Simulation summary

formula & theory & interface energy [J/m²] \\
\hline
RuSb on 6H-SiC(000-1) & DFT (r2SCAN) & 1.21 \\